Simulation summary

At the r²SCAN ΔSCF level, Cl on Se's site next to Mo on W's site in 2H-WSe2 in P63/mmc (2H polytype, at the measured lattice, charge +1, atom: Cl with 1 Mo at 2.47 Å and 2 W at 2.47 Å, part of the defect) (remark: such values missed their lab check, which had only other elements) shows a core-level Cl 2p binding-energy shift (relative to Cl on Se's site at charge +1) of -0.12 eV, an initial-state part of the Cl 2p shift (relative to Cl on Se's site at charge +1) of -0.11 eV and a final-state (screening) part of the Cl 2p shift (relative to Cl on Se's site at charge +1) of -0.01 eV.